Computed values

Within DFT-PBEsol, cubic barium tin oxide (Pm-3m, no. 221) is found to have a birefringence (n$_e$ − n$_o$) of 0.000.
Mg$_2$N$_2$Sr (P-3m1, no. 164) (+2% biaxial (0001) strain at constant perpendicular cell length) was studied in vdW-DF, where its theoretical band-gap energy equals 1.44 eV.